First-principles data

the Ti-Tc-Al compound TiTc<sub>2</sub>Al<sub>2</sub> [I4/mmm] was studied in DFT (PBEsol), where its volume equals 14 A^3/atom.